Simulation summary

FeNi8Ag2 (space group C2/m) | GGA-PBEsol | DOS within ~0.4 eV of EF 1.142 states/eV per atom | DOS spin polarization near EF -53.38 % | maximum local spin moment 2.769 μB